First-principles data

Task: estimate the GGA-PBEsol result for ScNbSi in P4/nmm.
Answer: volume 18.0 Å³/atom

Q: What does GAM give for YbNi2As2 in Fmmm?
A: The volume is 16.2 Å³/atom.

Q: What does GGA-PBEsol give for ordered Hf0.75Ti0.25C in Cmce?
A: The volume is 12.4 Å³/atom.

Task: estimate the PET-OMat-S (machine-learned potential) result for Au3Cu2Zn3 in P-62m.
Answer: volume 15.9 Å³/atom

Task: estimate the PET-OMat-S (machine-learned potential) result for orthorhombic perovskite BaHfS3.
Answer: volume 24.9 Å³/atom

Q: What does rev-vdW-DF2 give for Sb2H8IBr in P4mm?
A: The volume is 16.2 Å³/atom.

Q: What does r²SCAN give for ordered Cd0.6Zn0.4S in C2?
A: The volume is 22.9 Å³/atom.

Task: estimate the r²SCAN result for ordered Ba0.75Ca0.25 in P-6m2.
Answer: volume 59.2 Å³/atom

Q: What does LDA give for CsNa2Bi in Fm-3m?
A: The volume is 31.8 Å³/atom.

Task: estimate the HSE result for Ce2N2Se in P-3m1.
Answer: volume 18.2 Å³/atom

Task: estimate the HSE result for MgH2OCl2 in Pnma.
Answer: volume 15.6 Å³/atom

Q: What does MACE-MPA-0 (machine-learned potential) give for Cu4C4N4TeSeS2 in Cm?
A: The volume is 19.7 Å³/atom.